{"compound": "Si4GeSn3", "space_group": "P2", "method": "DFT-PBE", "lattice constant a [Å]": 5.916, "lattice constant b [Å]": 5.977, "lattice constant c [Å]": 5.934}
{"compound": "TlAlPAs", "space_group": "P3m1", "method": "DFT-PBEsol", "theoretical band gap [eV]": 0.0}
{"compound": "Ag2Cu", "system": "(0001) film, about 13 Å thick ({111} on the underlying cubic axes)", "method": "DFT-PBEsol", "remark": "doubtful: the k-mesh, or the interpolation on it, may be too coarse", "work function [eV]": 4.5}
{"compound": "KHg2(110) surface", "space_group": "Imma", "system": "film thickness 8.6 Å", "method": "DFT-r2SCAN", "mean distance to the nearest neighbour [Å]": 3.204, "distance between the film's outermost nuclei [Å]": 7.957, "shortest distance between two atoms [Å]": 3.025}
{"compound": "CaMgSi(010) surface", "space_group": "Pnma", "system": "film thickness 6.6 Å", "method": "DFT-PBEsol", "ionization energy [eV]": 3.7}
{"compound": "SnSiO4", "space_group": "P2", "system": "neutral vacant oxygen site (site 4 of 6), pure-element reservoirs, 36-atom supercell", "method": "DFT (LDA)", "remark": "doubtful: it includes the strain energy of another functional's geometry", "formation energy [eV]": 2.7}
{"compound": "Ta2O5", "space_group": "Cmmm", "system": "(110) surface, 7.3 Å film", "measured": "Ta2O5 (phase not stated): electron affinity = 3.3 eV", "method": "DFT-PBE", "electron affinity [eV]": 3.9}
{"compound": "CrAl3O6", "space_group": "R3", "system": "cadmium dopant on an aluminum site (site 2 of 3), sublattice concentration 1/12", "method": "DFT-PBE", "net spin moment of the cell [μB]": 11, "largest spin moment on one atom [μB]": 2.726}